formula, space group, system, method, remark, result
B diffusion along the coincidence interface of W(001) with TiN(001), -, "matched at 8:9 surface cells, rotated by 45°, TiN strained by -0.2% and -0.2%", PBEsol, the same calculation in r2SCAN missed its lab check; an idealized interface, "substitutional boron energy relative to the most stable boron state there 1.36 eV; relative energy of interstitial B, referenced to the most stable B state there 0.00 eV"
iridium, Fm-3m, "Ti randomly substituted for Ir, 12.0 per 100 lattice sites", PBEsol, -, shortest Ti–Ti distance 2.74 angstrom; minimum Ti–Ir nearest-neighbor distance 2.59 angstrom; shortest Ir–Ir distance 2.63 angstrom
reaction SiCl4* → SiCl3* + Cl* on Si-terminated PtSi(011) (axes b < a < c) precovered with 5.1 Cl per nm², -, 1.58 nm² cell, RPBE//rev-vdW-DF2, "not checked against measurements; the surface itself rearranges; the layer rearranges into a higher form than its reference, and a lower one may exist", ΔE_r (each adsorbed species calculated separately) 2.49 eV
reaction PtO(MeCp)* → PtO* + (MeCp)* on Pt(111), -, -, harmonic transition-state theory on optB88-vdW//rev-vdW-DF2, "the same calculation in rev-vdW-DF2 missed its lab check on barriers; the barrier may be far too high, as the path may not begin at the reactant's lowest pose", "300 °C reverse rate constant per site at unit coverages, log10(k/s⁻¹) 5.5"
"bare cubic TaN(100), distorted", -, "F atom (bonded to B, and to Ta of the surface; one of 2 alike) of intact adsorbed BF3, coverage 0.65 per nm²", PBEsol ΔSCF on r2SCAN+rVV10 geometries, "its lab check passed, but had no case like this; the thin slab distorts; the surface is metastable, as it has a lower form; the slab is probably too thin, so it may be 0.4 eV off", F 1s core-level binding energy relative to E_F (calibrated against one experimental peak) 686.94 eV
NiCp adsorbed on Al-terminated NiAl(100), -, -, optB88-vdW//rev-vdW-DF2, the same calculation in rev-vdW-DF2 missed its lab check, "reaction energy of formation from solid nickel, gaseous CH4 and gaseous H2 3.52 eV"
amorphous gallium zinc oxide with an atomic Ga:Zn ratio of 2:1, -, "H atom (of a hydroxyl; nearest O at 0.973 and 2.07 Å; its O has Ga at 1.88 Å (which has 4 O), Ga at 1.93 Å (5 O)) at interstitial H (charge +1; as a hydroxyl; nearest metals Ga at 2.5 Å, Ga at 2.6 Å, Ga at 2.7 Å, Zn at 2.9 Å and Ga at 2.9 Å)", HSE06 on r2SCAN geometries, "such values missed their lab check, which had only other elements; a learned potential made the glass; includes a lasting rearrangement of the glass", ²H quadrupolar coupling constant (C_Q) 0.270 MHz; EFG asymmetry parameter η 0.08
Ru(CO)4 adsorbed on Ru(0001) precovered with 5.0 O per nm², -, 1.59 nm² cell, r2SCAN+rVV10//rev-vdW-DF2, the same calculation in rev-vdW-DF2 missed its lab check on clean surfaces; a ligand is bound by another atom than usual, "surface binding energy of the adsorbate, E_b (negative if bound) -4.02 eV"
CuAu-ordered Ga0.5Al0.5As, -, "Nb atom occupying an Al lattice site, an ordered alloy", r2SCAN, -, "nearest-neighbour Nb–As distance, charge state +2 2.49 angstrom; Δr(Nb) from the lattice site, q = +2 0.03 angstrom; nearest-neighbour Nb–As distance, charge state +1 2.53 angstrom; Δr(Nb) from the lattice site, q = +1 0.03 angstrom; nearest-neighbour Nb–As distance, charge state 0 2.55 angstrom; Δr(Nb) from the lattice site, q = 0 0.02 angstrom"
amorphous Ga-Zn oxide (Ga:Zn = 1:1), -, "O atom (bonded to 1 Ga and 2 Zn; 2.98 Å from the defect) at interstitial H (charge -1; as H on metal; nearest metals Zn at 1.7 Å, Zn at 1.7 Å, Zn at 2.8 Å, Zn at 3.1 Å and Ga at 3.2 Å)", HSE06 on r2SCAN geometries, "such values missed their lab check; a learned potential made the glass; usually not the lowest form at this charge; the sign means little, as η is near 1", electric quadrupole coupling constant C_Q of the O-17 nucleus 4.61 MHz
reaction AlH(iPr-amd)* → Al(iPr-amd)* + H* on Al/Cu-terminated θ-CuAl2(101), -, "iPr-amd: N,N'-diisopropylacetamidinate", optB88-vdW//rev-vdW-DF2, this method puts whole depositions too far uphill, ΔE_r (each adsorbed species calculated separately) 0.05 eV
2H-aluminum nitride, -, "Hf atom occupying an Al lattice site, charge -1, spin 1, about Cs symmetry", HSE06, the ground state is unsure, net spin magnetization summed over all Al sites 0.68 electrons; net spin magnetization summed over all Hf sites 0.71 electrons; net spin magnetization summed over all N sites 0.61 electrons
bulk InAs (F-43m) in which 3.12% of the arsenic sites are occupied by chlorine (impurity density 5.6×10²⁰ cm⁻³), -, "periodic array of neutral dopants, at the undoped r2SCAN+rVV10 lattice, second-lowest competing form, site symmetry -43m", r2SCAN, not checked against measurements, energy difference from the preferred form (site symmetry mm2) 0.57 eV; average distance from Cl to its nearest neighbors 2.817 angstrom; Cl offset from the regular lattice position 0.00 angstrom
bare β-Si3N4(10-10), -, "intact adsorbed PH3, coverage 0.76 per nm²", r2SCAN on r2SCAN+rVV10 geometries, -, adsorption-induced vacuum level shift ΔE_vac (relative to the surface without adsorbate) -1.36 eV
amorphous Ta2O5 with 4.7 OH per nm², -, "Cl atom (in Cl3Si; bonded to Si; one of 3 alike) of reacted SiCl4 (split into Cl3Si (on O) and Cl (with no bond to the surface)), coverage 0.79 per nm²", r2SCAN ΔSCF on r2SCAN+rVV10 geometries, "its lab check passed, but had no case like this; one small patch, and a learned potential made the glass; the surface is metastable, as it has a lower form; other products may be lower", "Cl 2p3/2 BE (vs. E_vac of the adsorbate-free surface, one-point calibration to experiment) 204.28 eV"
the aqueous half-reaction [WO2Cl2(OH)2]²⁻ + e⁻ ⇌ [WO3Cl2]³⁻ + H2O, -, -, PBE0-D3(BJ)/SMD//B3LYP-D4 with no outer waters and a literature proton hydration energy, the same calculation in ωB97M-V/SMD missed its lab check; the method's mean absolute error on like measurements is 0.38 V, E° vs SHE -2.46 V
rock-salt MgO with 4 B for Mg and 2 Mg vacancies in 16 formula units, -, "lowest arrangement found, stress-free, space group Cm, pseudocubic axes a ≤ b ≤ c, single domain at 0 K and fixed strain", r2SCAN+rVV10 with PBEsol's Born charges and ε∞, "not checked against measurements; the rock-salt cell is partly reconstructed; r2SCAN+rVV10 misses the rise in permittivity seen in real (Be,Mg)O films", large-signal permittivity along c over ±1 MV/cm 7.61; change in c-axis polarization from 0 to 1 MV/cm 0.59 μC/cm²; stored energy density U under an electric field of 1 MV/cm along c 0.29 J/cm³
wurtzite BeO, P63mc, "vacancy of O, net spin 0 μB at charge 0 and 1 μB at charge -1", r2SCAN, one charge is never the lowest (negative U); this method missed its lab check, (0/−) thermodynamic transition level above the valence band edge 7.70 eV; (0/−) thermodynamic transition level below the conduction band edge 0.86 eV
bare InP(110) surface, -, "recoil ejection of In from the surface, kick 25° from the outward normal at a random open azimuth to the In atom, which has 3 In-P bonds to the surface and lies 0.64 Å below the highest atom, 1.47 nm² cell at 0 K, one trajectory after a recoil of 6.631 eV", r2SCAN molecular dynamics, -, potential energy change ΔV at 18.98 fs along the trajectory 0.70 eV; potential energy change ΔV at 37.04 fs along the trajectory 1.78 eV; potential energy change ΔV at 57.46 fs along the trajectory 2.52 eV; potential energy change ΔV at 79.76 fs along the trajectory 3.02 eV; potential energy change ΔV at 103.83 fs along the trajectory 3.39 eV; potential energy change ΔV at 133.05 fs along the trajectory 3.96 eV
cubic yttrium oxide, Ia-3, "Sn atom occupying an Y lattice site, on the Y site with 6 O neighbours at a mean 2.28 Å, net spin 0 μB at charge -1 and 1 μB at charge -2", HISS, one charge is never the lowest (negative U); such values missed their lab check, "Franck–Condon relaxation energy in charge state -1 after a vertical transition from charge state -2 1.57 eV; electron–phonon coupling strength (Huang–Rhys factor) in charge state -1, from the geometry of charge state -2 56; effective phonon energy at charge -1, -1/-2 configuration coordinate 24 meV; effective phonon energy at charge -2, -1/-2 configuration coordinate 18 meV"
antimonselite (antimony selenide), -, "Li atom occupying a Sb lattice site, on the 4c site with 6 Se neighbours at a mean 2.95 Å, with the pure elements as reservoirs", r2SCAN+rVV10 with HSE06 band edges, not checked against measurements, defect formation energy at mid-gap -1.32 eV; defect charge state q (E_F at midgap) -2 e
OH⁻-mediated Sn–O bond cleavage in the SnF3-OSi(OH)3 cluster model of tin silicate in aqueous solution, -, "3 further explicit waters, etchant at 1 mol/L, hydrolysis", PBE0-D3(BJ)/SMD//B3LYP-D4, "this method missed its lab check; includes the metal's uptake of water; the metal may hold too few waters; forms with a further bridge, which can be much lower, were left out", "relative Gibbs energy of the pre-reactive complex (25 °C, separated reactants as zero) -192.8 kJ/mol; relative Gibbs free energy of the Sn–O cleavage TS at 25 °C (separated reactants = 0) -146.0 kJ/mol; Gibbs energy ΔG of the post-reactive complex relative to the reactants at infinite separation (25 °C) -181.5 kJ/mol"
O vacancy near the amorphous ZrO2/amorphous SiO2 interface, -, "0.3 Å into the amorphous SiO2 from interface 2, at a site bonded to 1 Si + 2 Zr", HSE06, one site in one model, net spin magnetic moment in charge state 0 0.00 μB; min. Si-Zr distance across vacancy (charge state 0) 2.86 angstrom
(110) facet of MgF2, -, "reaction Mg* + F* + CF3COOH(g) → Mg(CF3COO)* + HF(g) at a top Mg atom (originally bonded to 5 F), 1.58 nm² cell", HSE06-D3(BJ)//r2SCAN+rVV10, not checked against measurements, energy of reaction for ligand uptake -0.46 eV